BaLaCu2Zn2 in P-3m1 by r2SCAN => formation energy per atom -0.2 eV atom⁻¹
GaAuNi2 in Fm-3m by PBEsol => formation energy per atom -0.2 eV atom⁻¹
Cu3Mo in P63/mmc by BEEF-vdW => formation energy per atom 0.4 eV atom⁻¹
Li2AcInSe3S in Cm by r²SCAN+D3(BJ)-ATM+SOC => formation energy per atom -1.6 eV atom⁻¹